Calculated properties

## Mg8SiSn3 (Pm-3m)
DFT (LDA) results
B0: 49 GPa

## Au2SiO3 (Cc)
GW (G0W0@PBEsol) results
strong-absorption onset (α = 10 μm⁻¹): 3.908 eV
optical reflectivity at a wavelength of 589 nm: 14.96 %
n(589 nm): 2.261
extinction coefficient k at 589 nm: 0.000
n(193 nm): 2.007
extinction coefficient k at 193 nm: 1.009

## ordered GaAs0.6Sb0.4 (Cm), Te-for-Sb substitution, 1/6 substitution
PET-MAD-S 1.6 (machine-learned potential) results
energy of substitution: -0.1 eV

## PtAg2Hg2Cu3 (Pmmm)
DFT (PBEsol) results
enthalpy of formation: 0.0 eV per atom

## BeCdGe2P4 (I-4)
hybrid DFT (HSE06) results
calculated largest Eg near the Fermi energy: 1.720 eV
calculated energy gap between occupied and unoccupied states: 1.720 eV

## Sr2Au4ZnAl3 (C222), Pt-for-Au substitution (site 1 of 3), 1/12 substitution
DFT (r2SCAN) results
energy of substitution: -0.9 eV

## InGa2P2Sb (010) surface (Imm2), d_slab = 4.1 Å
DFT (PBEsol) results
electron affinity χ: 3.9 eV

## HfPtPdCu (100) surface (I-4m2), d_slab = 4.0 Å
PET-MAD-S 1.6 (machine-learned potential) results
surface energy: 2.1 J m-2

## Ag2V3S6Se (10-10) surface (P-62m), d_slab = 9.4 Å
DFT (PBEsol) results
density of electronic states g(E) within roughly 0.2 eV on either side of the Fermi level: 0.389 states/eV per atom
spin polarization P close to the Fermi level: 41.57 %
largest atomic spin magnetic moment: 0.557 μB

## copper diselenide (0001) surface (P6_3/mmc), d_slab = 9.7 Å
SCAN+rVV10 results
electron work function: 6.3 eV

## ZnGePAs (Cc), (010) surface, 15.7 Å film
PET-MAD-S 1.6 (machine-learned potential) results
surface energy: 0.8 J m-2

## Mg6Cd2Zn4Te9S3 (Pm)
TM results
remark: doubtful: it includes the strain energy of another functional's geometry
excess enthalpy over a mechanical mixture of R3m Mg3CdZn2S6 and R3m Mg3CdZn2Te6: 61.89 meV atom⁻¹